{"compound": "orthorhombic lithium orthoplumbate", "space_group": "Cmcm", "method": "HSE06", "calculated bandgap energy [eV]": 3.00}
{"compound": "CsRbPtAs2", "space_group": "Cmcm", "method": "HSE06", "calculated bandgap energy [eV]": 1.56}
{"compound": "triclinic Fe₃V₃O₁₀", "space_group": "P1̄", "method": "r2SCAN+U", "calculated bandgap energy [eV]": 0.31}
{"compound": "monoclinic Ba₂Si₆P₆S₅", "space_group": "C2", "method": "HSE06", "calculated bandgap energy [eV]": 1.64}
{"compound": "BaCu3O4", "space_group": "P4/mmm", "method": "r2SCAN", "calculated bandgap energy [eV]": 0.00}
{"compound": "trigonal NaCaLuF₆", "space_group": "P3", "method": "PBE0", "calculated bandgap energy [eV]": 10.43}
{"compound": "hexagonal LuIrBe", "space_group": "P6̄m2", "method": "r2SCAN", "calculated bandgap energy [eV]": 0.00}
{"compound": "tetragonal BaWSiN₄", "space_group": "I4̄", "method": "HSE06", "calculated bandgap energy [eV]": 3.82}